{"compound": "AsPb2Si", "space_group": "P-3m1, No. 164", "method": "optB86b-vdW", "net magnetization [μB/atom]": 0.00}
{"compound": "GaAl3Sb4", "space_group": "I-42m", "system": "temperature: 300", "method": "r2SCAN+rVV10", "LTC in the direction of easiest heat flow at 300 K from the phonon Boltzmann equation at the r2SCAN level [W/mK]": 40.79, "average LTC at 300 K excluding isotope scattering, from r2SCAN Boltzmann transport calculations [W/mK]": 41.16, "4-phonon to total scattering rate ratio for heat-carrying modes (phonon BTE, r2SCAN, 300 K) [%]": 16.8, "phonon mean free path at 50% cumulative lattice thermal conductivity at 300 K (BTE, r2SCAN) [nm]": 929.8, "κ_L along a at 300 K (BTE, r2SCAN) [W/mK]": 40.79, "lattice contribution to the thermal conductivity along b at 300 K (Boltzmann transport, r2SCAN meta-GGA) [W/mK]": 40.79}
{"compound": "Ag2MnNiO4", "space_group": "P2/m, No. 10", "system": "temperature: 300", "method": "r2SCAN+U", "Γ_4ph/Γ_total of heat-carrying phonons at 300 K (r2SCAN+U, BTE) [%]": 16.7, "thermal-conductivity-weighted median phonon mean free path Λ_50 at 300 K (Boltzmann transport, r2SCAN with Hubbard U) [nm]": 39.7}
{"compound": "rock-salt lanthanum monotelluride", "space_group": "Fm-3m, No. 225", "method": "r2SCAN", "rigidity modulus [GPa]": 23, "Young's modulus (Y) [GPa]": 62}
{"compound": "As2S2Te", "space_group": "C2, No. 5", "method": "HSE06", "calculated bandgap [eV]": 1.86}
{"compound": "GaGeNi2", "space_group": "Pmm2, No. 25", "system": "spin-orbit: if heavy", "method": "phonons alone in r2SCAN, at 300 K", "resistivity due to phonon scattering at 300 K, calculated with the r2SCAN functional and any correction for spin-orbit interaction [μΩ·cm]": 14.44, "electron λ_mfp (300 K, r2SCAN, any SOC correction applied) [nm]": 9.3}
{"compound": "Ge3SeTe2", "space_group": "P3m1, No. 156", "method": "r2SCAN+rVV10", "mass density [g/cm3]": 5.95, "energy relative to the most stable decomposition products [meV per atom]": 45, "cohesive energy of the solid [eV atom⁻¹]": 3.40}
{"compound": "AuCs6In5Rb2Tl6", "space_group": "R-3c, No. 167", "method": "HSE06", "calculated smallest direct band-gap energy E_g,dir [eV]": 0.89, "calculated band-gap energy (incl. SOC) [eV]": 0.54}
{"compound": "lead scandium antimonate", "space_group": "R3, No. 146", "system": "gap: HSE06, wavelength: 193, period: 100, width: 30, height: 150", "method": "Meep, on r2SCAN with the gap of HSE06", "wire-grid PER at 193 nm [dB]": 41.0, "transmission of the wire grid at 193 nm [%]": 27}
{"compound": "CaFe3KNa3O16P4", "space_group": "Pm, No. 6", "method": "r2SCAN", "maximum on-site magnetic moment [Bohr magnetons]": 3.40, "μ_0M_s [T]": 0.14, "energetic preference for ferromagnetism over the lowest-lying alternative ordering [meV per magnetic atom]": -4}
{"compound": "Cu6In2Lu3O12Sc", "space_group": "P-31m, No. 162", "method": "r2SCAN+U", "mass density [g/cm3]": 6.81, "energy relative to the most stable decomposition products [meV per atom]": 29}
{"compound": "TiPtSi", "space_group": "F-43m", "system": "temperature: 900, bands: hse06, carriers: holes, doping: 19", "method": "phonons at Γ and the response to a field (r2SCAN)", "DC dielectric constant specified in the AMSET settings": 21.5, "effective polar optical phonon energy [meV]": 37}